| Compound | System | Theory | Remark | Thermodynamically stable charge state with E_F at the 4H-SiC valence band maximum [e] | Thermodynamically stable charge state with the Fermi level at the 4H-SiC CBM [e] |
|---|---|---|---|---|---|
| interstitial H atom close to the interface between SiO2 and 4H-SiC(1-100) | 2.0 Å into the 4H-SiC from interface 1, bonded to 1 C + 1 Si at charge +1, bonded to 1 C at charge -1 | TASK | one site in one model; shallow levels aren't counted | 1 | -1 |